r2SCAN+rVV10 predicts that a Cl atom (in ClH2Si; bonded to Si) of the adsorbed product of the step O-H* + SiH2Cl2 → O-SiH2Cl* + HCl on hydroxylated anatase TiO2 (001) facet with 4.7 singly coordinated OH groups per nm² (coverage = 0.78/nm2) (remark: the real surface's full reconstruction is left out; the product may have lower forms) has a bond length d(Cl-Si) of 2.05 Å and a Δz above the uppermost heavy atom of the adsorbate-free surface of 2.1 Å. r2SCAN+rVV10 predicts that a surface Cl atom (bonded to Si and Ge; 0.8 Å below the adsorbate-free surface's top heavy atom) beside intact adsorbed O2 on Si0.5Ge0.5(100)(2×1) surface with one chlorine atom bonded to each end of every dimer (coverage = 0.82/nm2) (remark: one random arrangement of the alloy; at best metastable, as a reacted form is lower; a bond of the surface opens) has a bond length d(Cl-Si) of 2.19 Å and a bond length d(Cl-Ge) of 2.58 Å. r2SCAN+rVV10 gives a Cl atom (bonded to Si of the surface) of reacted ClF3 (split into Cl (on Si) and 3 × F (on Si)) on Si(100)-(2×1), with one F on each dimer atom (coverage 0.85 per nm²) (remark: other products may be lower) a Cl(adsorbate)-Si(surface) bond distance of 2.01 Å and a Δz above the uppermost heavy atom of the adsorbate-free surface of 0.9 Å. r2SCAN+rVV10 predicts that a Cl atom (in ClSi; bonded to Si) of reacted SiCl4 (split into ClSi (on Ta) and 3 × Cl (on Ta)) on pristine tantalum (110) substrate (coverage = 0.81/nm2) (remark: other products may be lower) has a bond length d(Cl-Si) of 2.07 Å and a Δz above the uppermost heavy atom of the adsorbate-free surface of 3.9 Å. r2SCAN+rVV10 predicts that a Cl atom (in Cl3Si; bonded to Si, and to Pd of the surface) of reacted SiCl4 (split into Cl3Si (on Pd) and Cl (on Pd)) on pristine palladium (111) substrate (coverage = 0.95/nm2) (remark: other products may be lower) has a bond length d(Cl-Si) of 2.20 Å, a Cl(adsorbate)-Pd(surface) bond distance of 2.60 Å and a Δz above the uppermost heavy atom of the adsorbate-free surface of 2.5 Å.